DFT results

When a Si atom (bonded to 1 O at 1.64 Å, 1 N at 1.74 Å and 2 Si at 2.37 to 2.38 Å; 1.4 Å from the defect's centre; 1.1 Å into the amorphous Si4O5N2 from the interface) at an O vacancy (charge 0; 1.3 Å into the amorphous Si4O5N2 from the interface) in a stack of Si(001) with an overlayer of Si₄O₅N₂ is calculated with r2SCAN ΔSCF on HSE06 geometries (remark: atoms' shifts narrowly missed their lab check; one small model of the interface; the frozen core made Si's shifts 12% too large in test molecules; includes this model's interface dipole), the Si 2p XPS chemical shift from the mean binding energy inside the defect-free silicon is 1.36 eV.